First-principles data

formula & symmetry & system & functional & remark & result \\
\hline
ZrTiVS6 & P3m1 & on the lattice of ZrTiSnS6 & r2SCAN+D3(BJ) & - & ⟨d$_{NN}$⟩ 2.483 angstrom; ⟨d⟩ from the V site to its 6 NNs 2.438 angstrom \\
CdZn7Se2Te6 & Pmm2 & +1.6% biaxial strain in the (010) plane, other dimensions held & DFT-r2SCAN & - & ⟨d$_{NN}$⟩ 2.621 angstrom; d$_{min}$(Cd–first shell) 2.808 angstrom; distance from cadmium to the furthest atom in its first coordination sphere 2.809 angstrom \\
rhombohedral Al$_6$GaN$_3$As$_4$ & R3m & on the lattice of GaAl6N3P4 & DFT-r2SCAN & - & ⟨d$_{NN}$⟩ 2.087 angstrom; ⟨d⟩ from the As site to its 4 NNs 2.310 angstrom \\
hexagonal AlCuLu & P6$_3$mc & on the lattice of LuCuSn & DFT-r2SCAN & - & ⟨d$_{NN}$⟩ 2.757 angstrom; ⟨d⟩ from the Al site to its 10 NNs 3.004 angstrom \\
hexagonal Lu$_2$MgN & P6$_3$/mmc & on the lattice of MgSc2N & DFT-r2SCAN & - & ⟨d$_{NN}$⟩ 2.518 angstrom; ⟨d⟩ from the Lu site to its 3 NNs 2.281 angstrom \\
tetragonal SnNi$_3$ & I4/mmm & -3% biaxial strain in the (110) plane, other dimensions held & DFT-r2SCAN & - & ⟨d$_{NN}$⟩ 2.527 angstrom; d$_{min}$(Sn–first shell) 2.527 angstrom; distance from tin to the furthest atom in its first coordination sphere 2.668 angstrom \\
ZrNbSn & I4/mmm & +3% biaxial strain in the (110) plane, other dimensions held & DFT-r2SCAN & - & ⟨d$_{NN}$⟩ 2.905 angstrom; d$_{min}$(Sn–first shell) 2.927 angstrom; distance from tin to the furthest atom in its first coordination sphere 3.061 angstrom \\
BaSr3Ni4Si4 & I4mm & +2.25% biaxial strain in the (100) plane, other dimensions held & DFT-r2SCAN & - & ⟨d$_{NN}$⟩ 2.611 angstrom; d$_{min}$(Ni–first shell) 2.282 angstrom; distance from nickel to the furthest atom in its first coordination sphere 2.295 angstrom \\
tetragonal Li$_2$KPS$_4$ & I$\bar{4}$2m & on the lattice of KLi2AsS4 & DFT-r2SCAN & - & ⟨d$_{NN}$⟩ 2.330 angstrom; ⟨d⟩ from the P site to its 4 NNs 2.058 angstrom \\
AlTa$_2$C MAX phase & P6$_3$/mmc & +2.4% biaxial strain in the (10-10) plane, other dimensions held & DFT-r2SCAN & - & ⟨d$_{NN}$⟩ 2.370 angstrom; d$_{min}$(Ta–first shell) 2.188 angstrom; distance from tantalum to the furthest atom in its first coordination sphere 2.204 angstrom \\
orthorhombic PtRuMoW & Pmmm & on the lattice of NbMoRuPt & DFT-r2SCAN & - & ⟨d$_{NN}$⟩ 2.779 angstrom; ⟨d⟩ from the W site to its 12 NNs 2.789 angstrom \\
Ta3CrMo2 & P4/mmm & on the lattice of Ta3WMo2 & DFT-r2SCAN & - & ⟨d$_{NN}$⟩ 2.778 angstrom; ⟨d⟩ from the Cr site to its 8 NNs 2.749 angstrom \\
Ga2Al5P4Sb3 & R3m & +4.5% biaxial strain in the (11-20) plane, other dimensions held & DFT-r2SCAN & - & ⟨d$_{NN}$⟩ 2.508 angstrom; d$_{min}$(Sb–first shell) 2.630 angstrom; distance from antimony to the furthest atom in its first coordination sphere 2.784 angstrom \\
trigonal Rb$_2$TeO$_3$ & P321 & +1.5% biaxial strain in the (0001) plane, other dimensions held & DFT-HSE06 & - & ⟨d$_{NN}$⟩ 2.233 angstrom; d$_{min}$(Rb–first shell) 2.885 angstrom; distance from rubidium to the furthest atom in its first coordination sphere 3.220 angstrom \\
orthorhombic SeO$_2$ & Fdd2 & - & DFT-r2SCAN & doubtful: two programs disagree under PBEsol & ⟨d$_{NN}$⟩ 1.688 angstrom \\
ScZrRuCo & P4mm & +2.4% biaxial strain in the (100) plane, other dimensions held & DFT-r2SCAN & - & ⟨d$_{NN}$⟩ 2.787 angstrom; d$_{min}$(Co–first shell) 2.762 angstrom; distance from cobalt to the furthest atom in its first coordination sphere 3.323 angstrom \\
rhombohedral Ga$_4$CdP$_4$Se & R3m & +5.4% shear strain between [1-100] and [11-20] & DFT-HSE06 & - & ⟨d$_{NN}$⟩ 2.380 angstrom; d$_{min}$(Ga–first shell) 2.357 angstrom; distance from gallium to the furthest atom in its first coordination sphere 2.423 angstrom \\
hexagonal La$_2$O$_3$ & - & +1.5% uniaxial strain along [1-100], other dimensions held & DFT-r2SCAN & - & ⟨d$_{NN}$⟩ 2.451 angstrom; d$_{min}$(O–first shell) 2.381 angstrom; distance from oxygen to the furthest atom in its first coordination sphere 2.768 angstrom \\
tetragonal AlTlS$_2$ & I$\bar{4}$m2 & on the lattice of KAlS2 & DFT-r2SCAN & - & ⟨d$_{NN}$⟩ 2.525 angstrom; ⟨d⟩ from the Tl site to its 16 NNs 3.520 angstrom \\
rhombohedral ordered In$_{0.75}$Ga$_{0.25}$Se$_{0.75}$S$_{0.25}$ & R3m & +3% shear strain between [1-100] and [0001] & r2SCAN+D3(BJ) & - & ⟨d$_{NN}$⟩ 2.568 angstrom; d$_{min}$(Ga–first shell) 2.509 angstrom; distance from gallium to the furthest atom in its first coordination sphere 2.613 angstrom \\
trigonal ordered Mg$_{0.75}$Zn$_{0.25}$O & P3m1 & +1.5% biaxial strain in the (0001) plane, other dimensions held & DFT-r2SCAN & - & ⟨d$_{NN}$⟩ 1.989 angstrom; d$_{min}$(O–first shell) 1.982 angstrom; distance from oxygen to the furthest atom in its first coordination sphere 2.003 angstrom \\
tetragonal Hg$_3$SeTe$_2$ & I$\bar{4}$m2 & -2.25% uniaxial strain along [100], other dimensions held & DFT-r2SCAN & - & ⟨d$_{NN}$⟩ 2.751 angstrom; d$_{min}$(Te–first shell) 2.808 angstrom; distance from tellurium to the furthest atom in its first coordination sphere 2.813 angstrom \\
LaAuSe2 & C2/m & -3% biaxial strain in the (001) plane, other dimensions held & DFT-r2SCAN & - & ⟨d$_{NN}$⟩ 2.534 angstrom; d$_{min}$(Se–first shell) 2.392 angstrom; distance from selenium to the furthest atom in its first coordination sphere 2.392 angstrom \\
CaAuC2 & No. 38 & on the lattice of CaNiC2 & DFT-r2SCAN & - & ⟨d$_{NN}$⟩ 1.793 angstrom; ⟨d⟩ from the Au site to its 4 NNs 1.979 angstrom \\
BeO & P42/mnm & +2% biaxial strain in the (110) plane, other dimensions held & DFT-r2SCAN & - & ⟨d$_{NN}$⟩ 1.640 angstrom; d$_{min}$(O–first shell) 1.635 angstrom; distance from oxygen to the furthest atom in its first coordination sphere 1.694 angstrom \\
tetragonal CoZr$_5$ & P4/mmm & +1.5% shear strain between [100] and [001] & DFT-r2SCAN & - & ⟨d$_{NN}$⟩ 2.943 angstrom; d$_{min}$(Zr–first shell) 2.729 angstrom; distance from zirconium to the furthest atom in its first coordination sphere 3.227 angstrom \\
trigonal Ni$_2$Pt$_3$Ru & P3m1 & on the lattice of RuCo3Ni2 & DFT-r2SCAN & - & ⟨d$_{NN}$⟩ 2.409 angstrom; ⟨d⟩ from the Pt site to its 12 NNs 2.561 angstrom \\
AgNiP & F-43m & on the lattice of CuNiP & DFT-r2SCAN & - & ⟨d$_{NN}$⟩ 2.302 angstrom; ⟨d⟩ from the Ag site to its 4 NNs 2.302 angstrom \\
CaCu4P2 & R-3m & on the lattice of CaCu4As2 & DFT-r2SCAN & - & ⟨d$_{NN}$⟩ 2.456 angstrom; ⟨d⟩ from the P site to its 4 NNs 2.383 angstrom \\
trigonal ordered Zn$_{0.625}$Hg$_{0.375}$S & P3m1 & on the lattice of Cd5Hg3S8 & DFT-r2SCAN & - & ⟨d$_{NN}$⟩ 2.490 angstrom; ⟨d⟩ from the Zn site to its 4 NNs 2.504 angstrom \\
tetragonal IrCeSi$_3$ & I4mm & on the lattice of LuIrSi3 & DFT-PBEsol & - & ⟨d$_{NN}$⟩ 2.465 angstrom; ⟨d⟩ from the Ce site to its 17 NNs 3.177 angstrom \\
tetragonal Bi$_2$OS$_2$ & P4/nmm & +4.5% shear strain between [001] and [100] & HSE06+D3 & - & ⟨d$_{NN}$⟩ 2.464 angstrom; d$_{min}$(O–first shell) 2.310 angstrom; distance from oxygen to the furthest atom in its first coordination sphere 2.343 angstrom \\